Simulation summary

- Ni3FeO4 in C2/m: r²SCAN+U magnetic moment per atom 0.0 Bohr magnetons per atom
- TlSe in Fm3̄m: r²SCAN magnetic moment per atom 0.0 Bohr magnetons per atom
- FeNb₂B₂ in P4/mbm: r²SCAN magnetic moment per atom 0.0 Bohr magnetons per atom
- KOCN in R3m: LDA magnetic moment per atom 0.0 Bohr magnetons per atom
- CdI2-type SnSe₂: r²SCAN+rVV10 magnetic moment per atom 0.0 Bohr magnetons per atom
- OsTbPO in P4/nmm: r²SCAN (remark: 4f moments left out) magnetic moment per atom 0.0 Bohr magnetons per atom
- NH4BF4 in Pnma: r²SCAN magnetic moment per atom 0.0 Bohr magnetons per atom
- CdNiCa₄ in F4̄3m: r²SCAN magnetic moment per atom 0.0 Bohr magnetons per atom
- BaRu2Ga2 in Fddd: PBEsol magnetic moment per atom 0.0 Bohr magnetons per atom
- SiN in Pbca: HSE06 magnetic moment per atom 0.0 Bohr magnetons per atom
- BaSnB₂O₆ in Pa3̄: r²SCAN+rVV10 magnetic moment per atom 0.0 Bohr magnetons per atom
- BiPtLi in F4̄3m: r²SCAN+rVV10 magnetic moment per atom 0.0 Bohr magnetons per atom
- TlLaTeO6 in P312: r²SCAN magnetic moment per atom 0.0 Bohr magnetons per atom
- Pd₂ScGe in Fm3̄m: r²SCAN magnetic moment per atom 0.0 Bohr magnetons per atom
- CoSCl₈ in P1: r²SCAN magnetic moment per atom 0.0 Bohr magnetons per atom
- BeGeN₂ in P4̄m2: HSE06 magnetic moment per atom 0.0 Bohr magnetons per atom
- Cu₃RbBr₄ in R32: r²SCAN+rVV10 magnetic moment per atom 0.0 Bohr magnetons per atom
- CdPbF₄ in R3̄m: r²SCAN magnetic moment per atom 0.0 Bohr magnetons per atom
- SnCaLi₂Se₄ in I4̄2m: r²SCAN magnetic moment per atom 0.0 Bohr magnetons per atom
- Sn₃Pt₂IrCa₃ in P6̄2m: r²SCAN magnetic moment per atom 0.0 Bohr magnetons per atom
- RuZr₂Si₂ in P4/mbm: r²SCAN magnetic moment per atom 0.0 Bohr magnetons per atom
- AlLi₂ in Cmcm: r²SCAN+rVV10 magnetic moment per atom 0.0 Bohr magnetons per atom
- Li2GeTe3 in Imm2: HSE06 magnetic moment per atom 0.0 Bohr magnetons per atom
- PtW₃ in P6₃/mmc: r²SCAN magnetic moment per atom 0.0 Bohr magnetons per atom
- SnLi₃ in P6₃/mmc: r²SCAN magnetic moment per atom 0.0 Bohr magnetons per atom
- GeCl₂ in P3̄: r²SCAN+rVV10 magnetic moment per atom 0.0 Bohr magnetons per atom
- NbOF₂ in C2: r²SCAN magnetic moment per atom 0.0 Bohr magnetons per atom
- Sr2YbPt2 in P-3m1: PBE magnetic moment per atom 0.0 Bohr magnetons per atom
- InRuLa₂ in P4/mmm: PBE magnetic moment per atom 0.0 Bohr magnetons per atom
- Ti₈Nd₆O₂₅ in Cmc2₁: r²SCAN (remark: 4f moments left out) magnetic moment per atom 0.0 Bohr magnetons per atom
- LiH₃S₂ in C2/m: rev-vdW-DF2 magnetic moment per atom 0.0 Bohr magnetons per atom
- Y3HgInCl12 in Cm: r²SCAN+rVV10 magnetic moment per atom 0.0 Bohr magnetons per atom